Simulation summary

ordered GaSb0.875P0.125 [P3m1]; PET-OMat-S (machine-learned potential); bulk modulus B0 46 GPa
Cr3Mo3W6C2N10 [Cm]; PET-OMat-S (machine-learned potential); bulk modulus B0 347 GPa
Zn5AgPt4 [P4/mmm]; DFT (PBEsol); bulk modulus B0 175 GPa
Pt4Pd5Zn [Pmmm]; DFT (PBEsol); bulk modulus B0 229 GPa
Cu2Cr4CN [Pmm2]; PET-OMat-S (machine-learned potential); bulk modulus B0 131 GPa
Cd2HgSeTe2 [Cm]; DFT (PBEsol); bulk modulus B0 44 GPa
Ca8As4BrClI2 [P2/m]; PET-OMat-S (machine-learned potential); bulk modulus B0 30 GPa
IrPdCo2Si2 [P4mm]; SevenNet-l3i5 (machine-learned potential); bulk modulus B0 236 GPa
LaCo2GeN [Cmcm]; DFT (r2SCAN); bulk modulus B0 138 GPa
AlInPt4Y2 [P-3m1]; DFT (PBEsol); bulk modulus B0 142 GPa
inverse perovskite PbBa3O; MACE-MPA-0 (machine-learned potential); bulk modulus B0 35 GPa
Mo5Ta4Ti [P4/mmm]; DFT (PBEsol); bulk modulus B0 232 GPa
Sn3Te2S2 [C2/m]; DFT (PBEsol); bulk modulus B0 33 GPa
Cd2BeSeTe2 [Imm2]; PET-OMat-S (machine-learned potential); bulk modulus B0 44 GPa
ordered ZrS1.5Se0.5 [Pmn21]; rVV10; bulk modulus B0 37 GPa
SrCa2PdAl3Ge2 [Amm2]; DFT (r2SCAN); bulk modulus B0 66 GPa